First-principles data

cadmium zinc telluride (Cd2Zn5Te7) in R3m, +1% (0001) biaxial strain | bond-order (force field) | volume 29.5 Å³ per atom
manganese nickel fluoride (MnNiF6) in R-3 | vdW-DF2 | elastic constant C44 53.29 GPa | largest spin moment on one atom 2.761 μB | Poisson's ratio (Hill average) 0.164 | longitudinal speed of sound in a polycrystal 4.758 km/s | transverse speed of sound in a polycrystal 3.015 km/s | elastic Debye temperature 430.8 K